Computed values

tetragonal HgNa₂GeO₄ (space group I4̄, tetragonal) by Boltzmann equation in r²SCAN => off-diagonal share of the lattice thermal conductivity at 300 K from r2SCAN Boltzmann transport 15.93 %, κph anisotropy (most conductive over least conductive direction) at T = 300 K in r2SCAN 1.42, minimum over directions of the r2SCAN lattice thermal conductivity (LTC) at 300 K 1.27 W/m-K, mean phonon Γ/ω (r2SCAN, 300 K) 4.4 %, average κL at 300 K (BTE, r2SCAN) 1.63 W/m-K
trigonal ordered Mg₀.₅Zn₀.₅O (space group P3m1, trigonal) by Boltzmann equation in r²SCAN => off-diagonal share of the lattice thermal conductivity at 300 K from r2SCAN Boltzmann transport 0.24 %, lattice thermal conductivity anisotropy ratio κ_max/κ_min at 300 K (BTE, r2SCAN) 1.42, smallest principal value of the lattice thermal conductivity tensor at 300 K from the Boltzmann transport equation with r²SCAN 36.08 W/m-K, mean phonon Γ/ω at 300 K (r2SCAN BTE) 0.86 %, r²SCAN-calculated mean κph at 300 K 46.2 W/m-K
CdBeS2 (space group I-42d) by Boltzmann equation in r²SCAN => off-diagonal share of the lattice thermal conductivity at 300 K from r2SCAN Boltzmann transport 1.46 %, lattice thermal conductivity anisotropy ratio κ_max/κ_min at 300 K (BTE, r2SCAN) 1.35, smallest principal value of the lattice thermal conductivity tensor at 300 K from the Boltzmann transport equation with r²SCAN 7.31 W/m-K, mean phonon Γ/ω at 300 K (r2SCAN BTE) 1.20 %, average κL at 300 K (BTE, r2SCAN) 9.04 W/m-K
MgBeSi2As4 (space group I-4) by Boltzmann equation in r²SCAN => off-diagonal share of the lattice thermal conductivity at 300 K from r2SCAN Boltzmann transport 0.31 %, lattice thermal conductivity anisotropy ratio κ_max/κ_min at 300 K (BTE, r2SCAN) 1.01, smallest principal value of the lattice thermal conductivity tensor at 300 K from the Boltzmann transport equation with r²SCAN 30.51 W/m-K, mean phonon Γ/ω at 300 K (r2SCAN BTE) 0.42 %, average κL at 300 K (BTE, r2SCAN) 30.61 W/m-K, average lattice thermal conductivity at 300 K for a grain size of 20 nm (r2SCAN) 4.83 W/m-K
Li2SnSeS2 (space group Cmc21) by Boltzmann equation in r²SCAN+rVV10 => off-diagonal share of the lattice thermal conductivity at 300 K from r2SCAN Boltzmann transport 2.00 %, lattice thermal conductivity anisotropy ratio κ_max/κ_min at 300 K (BTE, r2SCAN) 1.44, smallest principal value of the lattice thermal conductivity tensor at 300 K from the Boltzmann transport equation with r²SCAN 4.78 W/m-K, mean phonon Γ/ω at 300 K (r2SCAN BTE) 1.50 %, average κL at 300 K (BTE, r2SCAN) 5.56 W/m-K
Ga2GeTe (space group I-42d) by Boltzmann equation in r²SCAN+rVV10 => off-diagonal share of the lattice thermal conductivity at 300 K from r2SCAN Boltzmann transport 1.44 %, lattice thermal conductivity anisotropy ratio κ_max/κ_min at 300 K (BTE, r2SCAN) 1.16, smallest principal value of the lattice thermal conductivity tensor at 300 K from the Boltzmann transport equation with r²SCAN 9.57 W/m-K, mean phonon Γ/ω at 300 K (r2SCAN BTE) 0.90 %, average κL at 300 K (BTE, r2SCAN) 10.56 W/m-K, mean phonon thermal conductivity κph at 300 K and 20 nm grain size calculated using r2SCAN with van der Waals corrections 2.68 W/m-K
M-fergusonite NbLuO₄ by Boltzmann equation in r²SCAN => off-diagonal share of the lattice thermal conductivity at 300 K from r2SCAN Boltzmann transport 8.41 %, lattice thermal conductivity anisotropy ratio κ_max/κ_min at 300 K (BTE, r2SCAN) 1.37, smallest principal value of the lattice thermal conductivity tensor at 300 K from the Boltzmann transport equation with r²SCAN 4.04 W/m-K, mean phonon Γ/ω at 300 K (r2SCAN BTE) 2.54 %, r²SCAN-calculated mean κph at 300 K 5 W/m-K
tetragonal GdCsS₄ (space group P4/nbm, tetragonal) by Boltzmann equation in r²SCAN => off-diagonal share of the lattice thermal conductivity at 300 K from r2SCAN Boltzmann transport 5.00 %, mean phonon Γ/ω (r2SCAN, 300 K) 2.0 %
GaAl3O6 (space group P-1) by Boltzmann equation in r²SCAN => off-diagonal share of the lattice thermal conductivity at 300 K from r2SCAN Boltzmann transport 2.68 %, lattice thermal conductivity anisotropy ratio κ_max/κ_min at 300 K (BTE, r2SCAN) 1.34, smallest principal value of the lattice thermal conductivity tensor at 300 K from the Boltzmann transport equation with r²SCAN 18.83 W/m-K, mean phonon Γ/ω at 300 K (r2SCAN BTE) 0.82 %, r²SCAN-calculated mean κph at 300 K 22.12 W/m-K
chalcopyrite LiInTe2 (space group I-42d) by Boltzmann equation in r²SCAN+rVV10 => off-diagonal share of the lattice thermal conductivity at 300 K from r2SCAN Boltzmann transport 2.00 %, lattice thermal conductivity anisotropy ratio κ_max/κ_min at 300 K (BTE, r2SCAN) 1.32, smallest principal value of the lattice thermal conductivity tensor at 300 K from the Boltzmann transport equation with r²SCAN 3.96 W/m-K, mean phonon Γ/ω at 300 K (r2SCAN BTE) 1.30 %, average κL at 300 K (BTE, r2SCAN) 4.39 W/m-K
rhombohedral MgCaS₂ (space group R3̄m, rhombohedral) by Boltzmann equation in r²SCAN => off-diagonal share of the lattice thermal conductivity at 300 K from r2SCAN Boltzmann transport 2.75 %, lattice thermal conductivity anisotropy ratio κ_max/κ_min at 300 K (BTE, r2SCAN) 1.17, smallest principal value of the lattice thermal conductivity tensor at 300 K from the Boltzmann transport equation with r²SCAN 8.93 W/m-K, mean phonon Γ/ω at 300 K (r2SCAN BTE) 1.33 %, average κL at 300 K (BTE, r2SCAN) 9.44 W/m-K
orthorhombic CuK₂P (space group Cmcm, orthorhombic) by Boltzmann equation in r²SCAN => off-diagonal share of the lattice thermal conductivity at 300 K from r2SCAN Boltzmann transport 10.19 %, lattice thermal conductivity anisotropy ratio κ_max/κ_min at 300 K (BTE, r2SCAN) 1.31, smallest principal value of the lattice thermal conductivity tensor at 300 K from the Boltzmann transport equation with r²SCAN 1.52 W/m-K, mean phonon Γ/ω at 300 K (r2SCAN BTE) 3.17 %, r²SCAN-calculated mean κph at 300 K 1.75 W/m-K
zinc-blende BeS (space group F-43m) by Boltzmann equation in r²SCAN => off-diagonal share of the lattice thermal conductivity at 300 K from r2SCAN Boltzmann transport 0.50 %, lattice thermal conductivity anisotropy ratio κ_max/κ_min at 300 K (BTE, r2SCAN) 1.00, minimum over directions of the r2SCAN lattice thermal conductivity (LTC) at 300 K 149.8 W/m-K, mean phonon Γ/ω at 300 K (r2SCAN BTE) 0.31 %, average κL at 300 K (BTE, r2SCAN) 149.78 W/m-K
rhombohedral Hf₇Ba₂O₁₆ (space group R3̄, rhombohedral) by Boltzmann equation in r²SCAN => off-diagonal share of the lattice thermal conductivity at 300 K from r2SCAN Boltzmann transport 14.21 %, lattice thermal conductivity anisotropy ratio κ_max/κ_min at 300 K (BTE, r2SCAN) 1.54, smallest principal value of the lattice thermal conductivity tensor at 300 K from the Boltzmann transport equation with r²SCAN 3.90 W/m-K, mean phonon Γ/ω at 300 K (r2SCAN BTE) 2.67 %, average κL at 300 K (BTE, r2SCAN) 4.61 W/m-K, average lattice thermal conductivity at 300 K for a grain size of 20 nm (r2SCAN) 2.27 W/m-K
CrCoSi (space group Pnma) by Boltzmann equation in r²SCAN => off-diagonal share of the lattice thermal conductivity at 300 K from r2SCAN Boltzmann transport 0.82 %, mean phonon Γ/ω at 300 K (r2SCAN BTE) 0.56 %
MgPt3O6 (space group Cmmm) by Boltzmann equation in r²SCAN => off-diagonal share of the lattice thermal conductivity at 300 K from r2SCAN Boltzmann transport 0.63 %, lattice thermal conductivity anisotropy ratio κ_max/κ_min at 300 K (BTE, r2SCAN) 1.71, smallest principal value of the lattice thermal conductivity tensor at 300 K from the Boltzmann transport equation with r²SCAN 22.48 W/m-K, mean phonon Γ/ω at 300 K (r2SCAN BTE) 0.97 %, r²SCAN-calculated mean κph at 300 K 30.3 W/m-K